| formula | symmetry | case | theory | remark | result |
|---|---|---|---|---|---|
| wolfram (W) | Pm3̄n, No. 223 | vanadium diffusion via vacancies, replacing tungsten, with a tungsten-site vacancy as its partner | DFT (r2SCAN) | - | Bader charge on V in the most stable configuration 0.91 e; μ(V) in the lowest-energy state 0 Bohr magnetons; defect-induced volume change upon relaxation, lowest-energy state -8.9 Å³; minimum V-W distance in the ground state 2.47 Å |
| α-cristobalite SiO₂(101) surface with 4.9 single silanol groups per nm² | - | V atom (in Cl2H2NV; bonded to N and 2 Cl, and to O of the surface) of the adsorbed product of the step O-VCl3* + NH3 → O-VCl2(NH2)* + HCl (earlier: VCl4 binds at O-H and loses Cl as HCl), adsorbed at a surface density of 0.61 × 10¹⁴ per cm² | r²SCAN on r²SCAN+rVV10 geometries | the product may have lower forms; less sure, as electrons probably drifted into a level that the hole pulls down | V Bader charge (core-hole state, incl. hole charge) 1.68 e; μ_spin(V) with the core hole 1.43 Bohr magnetons; adsorbate Bader electron gain in the core-hole state (overstates charge transfer) 0.37 |
| tungsten monocarbide (WC) | P6̄m2, No. 187 | migration of the vanadium interstitial | DFT (r2SCAN) | - | Bader charge on V in the most stable configuration 0.67 e; μ(V) in the lowest-energy state 0 Bohr magnetons; defect-induced volume change upon relaxation, lowest-energy state 14.8 Å³; minimum V-C distance in the ground state 2.03 Å; minimum V-W distance in the ground state 2.27 Å |
| zirconium(III) nitride (ZrN) | Fm3̄m, No. 225 | V dopant at an Zr lattice site, cation-plane coherent TB on (111), | DFT (r2SCAN) | - | Bader charge of V at the site nearest the fault plane 1.27 e; dNN(V), site closest to fault plane 2.301 Å; Bader charge of V far from the fault 1.44 e; distance between V and its closest neighboring atom, far from the fault 2.257 Å; defect relaxation volume away from the fault, in the bulk-like region -4.1 Å³ |
| Ir | Fm-3m | cleavage through a sheet of V on Ir sites in the (111) plane, 3.91 V per nm² or 1 per 4 primitive cells of the plane, neutral cell, cut between atomic planes 2.22 Å apart, with V on the relaxed surface after cleaving | DFT (r2SCAN) | - | net Bader charge of vanadium 1.32 e; shortest vanadium-iridium distance 2.614 Å; height h_V above the highest host surface atom -0.04 Å; local magnetic moment on V 0.81 Bohr magnetons |
| tungsten hemicarbide (W₂C) | P3̄1m, No. 162 | vanadium diffusion via vacancies, replacing tungsten, with a tungsten-site vacancy as its partner | DFT (r2SCAN) | - | q_Bader(V) at the transition state 1.14 e; transition-state vanadium magnetic moment 0 Bohr magnetons; relaxation volume ΔV_rel at the transition state -5.4 Å³; closest V-C contact in the saddle-point configuration 2.01 Å; closest V-W contact in the saddle-point configuration 2.48 Å |
| cobalt disilicide (CoSi₂) | Fm3̄m, No. 225 | vanadium substitutional on cobalt | DFT (r2SCAN) | - | net Bader charge of vanadium 0.71 e; local magnetic moment on V 0 Bohr magnetons; relaxation volume ΔV_rel 6.9 Å³; shortest vanadium-silicon distance 2.33 Å |